Computed values

NbV$_{2}$O$_{6}$ in P1 | r2SCAN+U | rms displacement at 298 K (O, a) 0.081 Å | rms displacement at 298 K (O, b) 0.078 Å | rms displacement at 298 K (O, c) 0.076 Å
Sc$_{3}$Co$_{8}$In in P3m1 | r2SCAN+SOC | orbital moments (spins along c, In) 0.003 μB | orbital moments (spins along a, In) 0.004 μB
I-43d Bi4Ge3O12(100) on F-43m GaN(100) | r2SCAN+rVV10 with HSE06 band edges (remark: this method missed its lab check) | conduction offset (film less substrate) 1.78 eV
Ca$_{8}$Pd$_{2}$Au in Cm, 197Au Mössbauer spectrum | r2SCAN | quadrupole splitting (Au) -0.80 mm/s | field gradient Vzz (Au) -7.20 ×10²¹ V/m² | field gradient's asymmetry (Au) 0.56
SrAg$_{2}$GeSe$_{2}$S$_{2}$ in C2 | r2SCAN | rms displacement along one axis at 0 K (Ag) 0.055 Å | rms displacement along one axis at 0 K (Sr) 0.053 Å | rms displacement along one axis at 0 K (Ge) 0.042 Å | rms displacement along one axis at 0 K (Se) 0.046 Å | rms displacement along one axis at 0 K (S) 0.057 Å
La3Ag2Au in P4/mmm | r2SCAN | field gradient Vzz (Au) -3.27 ×10²¹ V/m² | field gradient's asymmetry (Au) 0.00 | quadrupole coupling size (Au) 43.2 MHz | highest NQR line (Au) 21.6 MHz
La$_{2}$Au$_{4}$Zn$_{5}$ in Fmmm | r2SCAN | field gradient Vzz (Au) -16.3 ×10²¹ V/m² | field gradient's asymmetry (Au) 0.40
Ba$_{3}$PtN in P2$_{1}$/m | r2SCAN+rVV10 | volume 36.7 Å³ per atom
NaLi$_{3}$Si$_{6}$ in Pnma | r2SCAN+SOC (remark: The undoped crystal's own electrons and holes change the coefficient by 10 μV/K or more up to 10¹⁸ per cm³ at 300 K, up to 10¹⁹ at 600 K and up to 10²⁰ at 900 K, and the second set's often at heavier doping and lower temperature too. Those values hang on the gap, and on giving electrons and holes the same relaxation time. r2SCAN usually makes a gap too narrow. HSE06 gives these bands a gap of 0.47 eV) | undoped Seebeck coefficient (600 K) 24 μV/K | undoped Seebeck coefficient (900 K) 8 μV/K
H$_{2}$SeO$_{4}$ in P2$_{1}$2$_{1}$2$_{1}$ | r2SCAN+rVV10 | rms displacement along one axis at 298 K (H) 0.179 Å | rms displacement along one axis at 298 K (Se) 0.111 Å | rms displacement along one axis at 298 K (O) 0.144 Å
Hf3TiO8 in P-1, N on O's site, site 2i at 0.04 0.03 0.62, in the growth that favours it most | r2SCAN with HSE06 band edges (remark: further charges may be stable) | formation energy with Fermi level at valence band top (charge +2) -0.15 eV
SrCoIrAs$_{2}$ in I-4m2 | r2SCAN | quadrupole coupling size (Co) 7.94 MHz | highest NQR line (Co) 1.70 MHz | field gradient Vzz (Ir) 8.34 ×10²¹ V/m² | field gradient's asymmetry (Ir) 0.05 | quadrupole coupling size (Ir) 165 MHz | highest NQR line (Ir) 82.3 MHz
Cs2NaGaF6 in R-3m, holes | HSE06+SOC (remark: The holes are so heavy that they may hop rather than move in bands, which the calculation assumes) | Seebeck coefficient at 300 K (doping 1e+18 per cm³) 796 μV/K | Seebeck coefficient at 300 K (doping 1e+19 per cm³) 598 μV/K | Seebeck coefficient at 300 K (doping 1e+20 per cm³) 400 μV/K | Seebeck coefficient at 300 K (doping 1e+21 per cm³) 202 μV/K
IrCu$_{2}$Zn$_{6}$ in P-3m1 | r2SCAN | field gradient Vzz (Ir) -9.98 ×10²¹ V/m² | field gradient's asymmetry (Ir) 0.00 | quadrupole coupling size (Ir) 197 MHz | highest NQR line (Ir) 98.5 MHz
Ni$_{2}$InO$_{4}$ in Fd-3m | r2SCAN+U | plasmonic quality −ε1/ε2 at 633 nm 0.56 | sunlight absorbed by an opaque piece 71 % | daylight through a 10 nm film 86 %
CdBeSe2 in I-42d | r2SCAN | hole polaron mass 0.71 m_e